DFT results

According to HSE06 hybrid DFT, a neutral Br vacancy in Rb2PdI2Br4 (I4/mmm) (36-atom cell, from the pure elements) (remark: doubtful: it includes the strain energy of another functional's geometry) has a formation enthalpy of 1.43 eV.
At the SCAN+rVV10 level, a neutral Ta vacancy in TaRh2Ni (I4/mmm) (32-atom cell, from the pure elements) (remark: doubtful: it includes the strain energy of another functional's geometry) shows a formation enthalpy of 4.60 eV.
According to r2SCAN meta-GGA, the point defect Va$_{Se}^{0}$ in tetragonal Li$_{2}$MnSnSe$_{4}$ (I$\bar{4}$, #82) (32-atom cell, from the pure elements) has a formation enthalpy of 2.11 eV.
At the DFT (PBEsol) level, the point defect Va$_{Ni}^{0}$ in cubic NbNiCuAl (F$\bar{4}$3m, #216) (32-atom cell, from the pure elements) shows a formation enthalpy of 1.65 eV.
According to rev-vdW-DF2, the point defect Ag$_{i}^{0}$ in tetragonal Sr$_{2}$AgCu$_{3}$P$_{4}$ (P$\bar{4}$m2, #115) (30-atom cell, from the pure elements) (remark: doubtful: it includes the strain energy of another functional's geometry) has a formation enthalpy of 2.32 eV.
According to HSE06 hybrid DFT, the point defect Ga$_{Mg}^{0}$ (site 2 of 7) in orthorhombic Mg$_{14}$GaSn (Amm2, #38) (32-atom cell, from the pure elements) (remark: doubtful: it includes the strain energy of another functional's geometry) has a formation enthalpy of -0.16 eV.
According to r2SCAN+SOC, the point defect Zn$_{Ga}^{0}$ (5-fold site) in orthorhombic Sr$_{2}$Zn$_{4}$Ga$_{3}$Ge (C222, #21) (30-atom cell, from the pure elements) (remark: doubtful: it includes the strain energy of another functional's geometry) has a formation enthalpy of 0.50 eV.
At the DFT (PBEsol) level, the point defect Sc$_{Hf}^{0}$ (site 2 of 3) in rhombohedral Sc$_{3}$Hf$_{5}$N$_{8}$ (R$\bar{3}$m, #166) (32-atom cell, from the pure elements) shows a formation enthalpy of -0.59 eV.
At the DFT (PBEsol) level, the point defect Se$_{i}^{0}$ in orthorhombic Ba$_{2}$ZnSe$_{3}$ (Pnma, #62) (48-atom cell, from the pure elements) shows a formation enthalpy of 1.33 eV.
According to PET-MAD-S 1.6 (machine-learned potential), the point defect N$_{i}^{0}$ in monoclinic ZrAsS (C2/m, #12) (30-atom cell, from the pure elements) has a formation enthalpy of 0.95 eV.
At the PET-MAD-S 1.6 (machine-learned potential) level, the point defect Ir$_{i}^{0}$ in tetragonal LaZr$_{2}$Ir$_{2}$ (I4/mmm, #139) (25-atom cell, from the pure elements) shows a formation enthalpy of -0.76 eV.
At the DFT (PBEsol) level, the point defect Va$_{O}^{0}$ (4-fold site) in orthorhombic SrTcO$_{3}$ (Imma, #74) (30-atom cell, from the pure elements) shows a formation enthalpy of 4.20 eV.